r²SCAN+rVV10 gives the reaction C7H18NO2Si* → C3H8N* + C4H10O2Si* at a full inhibitor layer of (3-aminopropyl)triethoxysilane (bound by APTES → SiC7H18NO2* + C2H5O*; 1.3 per nm²) on bare W(110) (1.48 nm² cell) (remark: this method missed its lab check on layers' densities and losses; the products may lie far above their lowest places) a ΔE_rxn to the adsorbed products of 0.09 eV.
optB88-vdW//r²SCAN+rVV10 gives the reaction C6H9* + H2O → BuCCH + OH* at a full inhibitor layer of 1-hexyne (bound by BuCCH → C6H9* + ½ H2; 6.1 per nm²) on clean Cu(111) surface (1.48 nm² cell) (remark: r2SCAN+rVV10 missed its lab check on layers' densities and losses; other bonds change too) an overall reaction energy, separated reactants to separated products of 1.59 eV and a reaction energy for desorption of the gaseous product of 1.36 eV.